baddeleyite (ZrO₂), substitutional nitrogen impurity at the oxygen site neighboring a substitutional silicon impurity at the zirconium site, charge +2, spin 1/2, on the O site with 3 Zr at a mean 2.09 Å, about C1 symmetry, nucleus: Zr with 7 O at 2.04 to 2.33 Å, 4.4 Å from the atom with the most spin by HSE (remark: the isotropic part is numerically unsure by about 3 MHz; the isotropic part lacks core polarization) → A(⁹¹Zr) principal value (smallest in magnitude) -3.11 MHz, A(⁹¹Zr) principal value (middle in magnitude) -3.25 MHz, ⁹¹Zr hyperfine interaction tensor eigenvalue of greatest magnitude -5.24 MHz